Ga2Ni2Sr (P4/nmm) | HSE | calculated band gap 0.00 eV
Br2Cl4Cs2Te (I4/mmm) | N12-SX | calculated band gap 3.11 eV
(110)-oriented CoNiPt4 surface (P4/mmm), 3.8 Å slab | GGA-PBEsol | calculated band gap 0.00 eV
RhSbY (F-43m) | PBEsol+DMFT | calculated band gap 0.00 eV